Computed values

1. BaCaSn₂ (Pmmn, No. 59): r2SCAN bulk elastic modulus 33 GPa